Computed values

Cu1 Ge1 Ru5 V3 (No. 166) by r2SCAN, harmonic -> ω_max (r2SCAN) 340 cm-1, lowest r2SCAN phonon frequency at zone-boundary points q = G/2 (negative if imaginary) 31 cm-1, upper-to-lower edge frequency ratio of the lowest phonon band gap (r2SCAN, 1 if no gap) 1, RMS displacement of Ge along one axis at 0 K (r2SCAN) 0.0361 Å, average vibrational frequency of Ge (r2SCAN) 199 cm-1, ⟨F⟩_Ge (r²SCAN) 184 N/m
Hf3 O8 Ti1 (No. 2) by r2SCAN, harmonic -> ω_max (r2SCAN) 816 cm-1, lowest r2SCAN phonon frequency at zone-boundary points q = G/2 (negative if imaginary) 46 cm-1, upper-to-lower edge frequency ratio of the lowest phonon band gap (r2SCAN, 1 if no gap) 1, volumetric heat capacity at 298 K in the harmonic approximation (r2SCAN) 2.78 MJ/(m³·K)